DFT results

We ran r²SCAN on monoclinic CdGeO3 (C2/c, monoclinic) and found that its κ_lat along the a axis at 300 K from the phonon Boltzmann equation in r2SCAN is 3.51 W m-1 K-1, its κ_lat,b (300 K, BTE, r2SCAN) is 3.03 W m-1 K-1, its phonon thermal conductivity along the c axis at 300 K from r2SCAN Boltzmann transport calculations is 4.02 W m-1 K-1, its mean free path above which phonons carry half of the heat at 300 K (Boltzmann transport, r²SCAN) is 29.6 nm, its average lattice thermal conductivity κL at 300 K without isotope scattering (Boltzmann transport equation, r2SCAN) is 3.64 W m-1 K-1 and its four-phonon scattering rate of heat-carrying phonons normalized to their total rate at 300 K (Boltzmann equation, r2SCAN functional) is 8.4 %.
We ran r²SCAN on monoclinic Tb5BiTe5 (C2/m, monoclinic) and found that its Drude plasma frequency calculated with r2SCAN is 3.38 eV, its electrical resistivity of a square nanowire 8 nm wide at 300 K (r2SCAN) is 47.8 uOhm cm, its Ziman resistivity ρe-ph at T = 77 K (r²SCAN) is 7.22 uOhm cm, its Drude mean free time of electrons at 300 K from the r2SCAN functional is 12.2 fs, its r2SCAN relative temperature coefficient of the electron-phonon resistivity, d(ln ρ)/dT, at 300 K is 0.345 % per K and its ρ_max/ρ_min over crystal directions in r2SCAN is 1.40.
When rhombohedral Zr2GeTe (R3m, rhombohedral) is calculated with r²SCAN, the luminous transmittance in daylight (10 nm film) is 27 %, the plasmonic FOM (−Re ε/Im ε) at 633 nm is 0.00, the reflectance R at λ = 633 nm is 46 %, the reflectance contrast between polarisations at 633 nm is 5 points, the mean interband contribution to Im ε between 800 and 2500 nm is 34.4 and the average C_abs/V of a small sphere in water (λ = 700–1350 nm) is 5.7 μm² per μm³.
We ran AMSET, without screening, in r²SCAN with spin-orbit coupling on Al8SbAs7 (F-43m) (temperature: 600, carriers: electrons, doping: 19) and found that its n-type carrier mobility at 600 K computed with AMSET is 155 cm² V⁻¹ s⁻¹, its n-type Seebeck coefficient S (10¹⁹ cm⁻³, 600 K, AMSET) is -240 uV/K and its (S²σ)_max (n-type, T = 600 K, AMSET) is 12.2 μW/(cm K²).
We ran r²SCAN on hexagonal Pt2B (P6_3/mmc, hexagonal) and found that its ρ is 17.33 g cm⁻³, its decomposition energy ΔEd (compound minus competing phases) is 93 meV/atom, its cohesive energy Ec is 6.02 eV per atom and its density of states at the Fermi energy is 0.60 per eV per atom.
When the cubic MoIr7(111) surface (Fm-3m, cubic) is calculated with r²SCAN, the surface energy γ is 2.54 J/m².
We ran r²SCAN+rVV10 on tetragonal LaCu2In2 (P4/nmm, tetragonal) and found that its magnetization M is 0.00 μB per atom.
When the (111) surface of Lu3BO6 (Cmc21) is calculated with r²SCAN, the surface energy γ is 1.19 J/m².
When the orthorhombic Ta3NbB(111) surface (Cmcm, orthorhombic) is calculated with r²SCAN+rVV10, the vacuum work function is 4.69 eV.
We ran AMSET (on r²SCAN's bands) on monoclinic Dy2O3 (C2/m, monoclinic) and found that its electron mobility (μe) in the PD is 13.7 cm² V⁻¹ s⁻¹ and its μp in the photodiode is 2.8 cm² V⁻¹ s⁻¹.
We ran AMSET in r²SCAN with spin-orbit coupling on tetragonal NaNdO2 (I4_1/amd, tetragonal) (temperature: 300, carriers: electrons, doping: 19) and found that its n-type carrier mobility at 300 K computed with AMSET is 59 cm² V⁻¹ s⁻¹, its n-type Seebeck coefficient S (10¹⁹ cm⁻³, 300 K, AMSET) is -147 uV/K and its (S²σ)_max (n-type, T = 300 K, AMSET) is 3.1 μW/(cm K²).
We ran Boltzmann equation in PET-MAD, on a structure that the potential relaxed and DFT didn't on tetragonal ZnF2 (P4_2/mnm, tetragonal) (temperature: 300, grain: 20) and found that its average phonon thermal conductivity at 300 K from Boltzmann transport with an ML potential is 7.26 W m-1 K-1, its κL along the highest-κL direction (BTE, MLIP, 300 K) is 8.71 W m-1 K-1, its MLIP-BTE phonon thermal conductivity at 300 K, minimised over all directions is 6.54 W m-1 K-1, its κph anisotropy ratio (max/min, 300 K, MLFF + BTE) is 1.33, its directionally averaged lattice thermal conductivity κL of the isotopically pure crystal at 300 K from the phonon BTE with an ML potential is 7.34 W m-1 K-1 and its average phonon linewidth-to-frequency ratio at 300 K from the Boltzmann transport equation with a machine-learned interatomic potential is 3.50 %.
When orthorhombic CIF3 (Cmce, orthorhombic) is calculated with HSE06+D3, the ΔHf is -1.30 eV per atom.
We ran r²SCAN, for the best-conducting or the mean polarisation on ZnSc4N3 (P63/mmc) and found that its lowest plasmon energy ħω_p (highest-conductivity or averaged polarization) is 1.92 eV.
When thortveitite-type Y2Si2O7 is calculated with PBE0, the theoretical electronic band gap is 7.37 eV.
When the trigonal Sc2Rh3Zn(01-12) surface (P-3m1, trigonal) is calculated with r²SCAN, the surface energy γ is 1.87 J/m².
We ran r²SCAN+rVV10 on orthorhombic GaSI (Pca2_1, orthorhombic) and found that its low-frequency dielectric constant is 6.7.
When In3Sb2Te (Immm) is calculated with Meep, on r²SCAN+rVV10, the extinction ratio of the wire-grid polariser at a wavelength of 193 nm is 12.5 dB and the pass-axis transmittance of the wire grid at 193 nm is 27 %.
When rhombohedral CdGaAsS (R3m, rhombohedral) is calculated with r²SCAN, the ρ is 5.02 g cm⁻³, the decomposition energy ΔEd (compound minus competing phases) is 12 meV/atom and the cohesive energy Ec is 3.05 eV per atom.
We ran r²SCAN+DMFT at 600 K with J = 0.5 eV and a fixed double counting, paramagnetic, with an assumed rate for phonons on cubic Fe5Co3 (Im-3m, cubic) (j: 0.5, double counting: fixed, bands: r2scan, kelvin: 600) and found that its DMFT-calculated dc resistivity in the PM phase at 600 K is 33.8 uOhm cm and its DMFT thermopower in the paramagnetic state at 600 K is 0.0 uV/K.
When tetragonal Cd4BeS5 (I-4, tetragonal) is calculated with Boltzmann equation in r²SCAN, the coherence fraction κC/(κP + κC) at 300 K from r2SCAN BTE calculations is 1.63 %, the κph anisotropy (most conductive over least conductive direction) at T = 300 K in r2SCAN is 1.24, the minimum over directions of the r2SCAN lattice thermal conductivity (LTC) at 300 K is 5.07 W m-1 K-1, the mean phonon Γ/ω (r2SCAN, 300 K) is 1.2 % and the orientation-averaged phonon thermal conductivity at 300 K from r²SCAN Boltzmann transport calculations is 5.90 W m-1 K-1.
When stannite CuZn2GaSe4 (I-42m) is calculated with HSE06 with spin-orbit coupling where it matters, averaged at 300 K, over all directions, the direction-averaged hole mass from HSE06 is 0.69 m0.
We ran r²SCAN+U on orthorhombic Cu3Mo2O9 (Pnma, orthorhombic) and found that its compression modulus is 52 GPa.
We ran r²SCAN+rVV10 on double perovskite NiMnIn2O6 (remark: the magnetic order is undecided) and found that its magnetization M is 0.00 μB per atom.